DFT results

Mg solute at the Σ5(310)[001] STGB in fcc Ir, solute swapped for an Ir atom 0.6 Å from the plane of the boundary, one per 0.94 nm² of boundary area by DFT-r2SCAN (remark: this method missed its lab check) -> dopant or impurity segregation energy, bulk Ir substitutional site as zero (negative if trapped) 0.29 eV